{"compound": "tungsten diselenide", "space_group": "No. 194", "system": "2H phase, stretched in the [10-10] direction, transverse and shear stresses relaxed", "method": "optB88-vdW", "remark": "not checked against measurements", "ε_eng at peak tensile stress [%]": 27.5}
{"compound": "molybdenum phosphide", "space_group": "No. 187", "system": "WC structure, under uniaxial tensile stress along [0001]", "method": "r²SCAN", "remark": "not checked against measurements; in r2SCAN an instability sets in before the peak", "ε_eng at peak tensile stress [%]": 37.5}
{"compound": "vanadium mononitride", "space_group": "No. 225", "system": "under uniaxial tension along [111], all other stress components relaxed", "method": "PBEsol", "remark": "not checked against measurements; in r2SCAN the structure is unstable, or nearly so, even before it's strained; another distortion may set in much earlier; earlier instabilities weren't tested", "ε_eng at peak tensile stress [%]": 52.5}
{"compound": "Ag3Sn", "space_group": "Pmmn", "system": "D0a structure, axes b < c < a, in tension along [100], other stresses relaxed", "method": "r²SCAN", "remark": "not checked against measurements", "ε_eng at peak tensile stress [%]": 9.3}
{"compound": "MgF2", "space_group": "P42/mnm", "system": "rutile-type structure, in tension along [001], other stresses relaxed", "method": "RPBE", "remark": "not checked against measurements; in r2SCAN an instability sets in before the peak", "ε_eng at peak tensile stress [%]": 30}
{"compound": "nickel", "space_group": "No. 225", "system": "under uniaxial tension along [100], all other stress components relaxed", "method": "PBEsol", "remark": "not checked against measurements; in PBEsol an instability sets in before the peak", "ε_eng at peak tensile stress [%]": 37.5}
{"compound": "silicon dioxide", "space_group": "No. 136", "system": "rutile-type structure, uniaxial tension along [100], other stresses relaxed", "method": "PBEsol", "remark": "not checked against measurements; in r2SCAN an instability sets in before the peak", "ε_eng at peak tensile stress [%]": 20}
{"compound": "phosphorus", "space_group": "No. 64", "system": "A17 type, a < c < b, [001] tensile loading with all other stress components relaxed", "method": "rev-vdW-DF2", "remark": "not checked against measurements", "ε_eng at peak tensile stress [%]": 30}
{"compound": "rhodium metal", "space_group": "No. 225", "system": "under uniaxial tension along [221], all other stress components relaxed", "method": "RPBE", "remark": "not checked against measurements; in r2SCAN an instability sets in before the peak", "ε_eng at peak tensile stress [%]": 10}
{"compound": "IrAl₃", "space_group": "No. 194", "system": "Na₃As structure, under uniaxial tensile stress along [2-1-10]", "method": "r²SCAN", "remark": "not checked against measurements; in r2SCAN an instability sets in before the peak", "ε_eng at peak tensile stress [%]": 22.5}
{"compound": "ZnO", "space_group": "P63mc", "system": "wurtzite structure, in tension along [2-1-13], other stresses relaxed", "method": "PBEsol", "remark": "not checked against measurements", "ε_eng at peak tensile stress [%]": 19.2}
{"compound": "boron nitride", "space_group": "No. 186", "system": "wurtzite-type, stretched along [2-1-10] with transverse and shear stresses relaxed to zero", "method": "RPBE", "remark": "not checked against measurements; in r2SCAN an instability sets in before the peak", "ε_eng at peak tensile stress [%]": 22.5}
{"compound": "FeAl", "space_group": "Pm-3m", "system": "in tension along [111], other stresses relaxed", "method": "r²SCAN", "remark": "not checked against measurements; a lower, probably false magnetic state was set aside; run without spin, though a magnetic state lies lower at the highest stress; in r2SCAN an instability sets in before the peak", "ε_eng at peak tensile stress [%]": 25}
{"compound": "zinc telluride", "space_group": "No. 216", "system": "under uniaxial tension along [111], all other stress components relaxed", "method": "PBEsol", "remark": "not checked against measurements", "ε_eng at peak tensile stress [%]": 15}
{"compound": "tungsten carbide", "space_group": "No. 187", "system": "WC structure, under uniaxial tensile stress along [2-1-13]", "method": "PBEsol", "remark": "not checked against measurements; in r2SCAN an instability sets in before the peak", "ε_eng at peak tensile stress [%]": 17.5}
{"compound": "gallium(III) nitride", "space_group": "No. 216", "system": "under uniaxial tension along [100], all other stress components relaxed", "method": "PBEsol", "remark": "not checked against measurements; in r2SCAN an instability sets in before the peak", "ε_eng at peak tensile stress [%]": 40}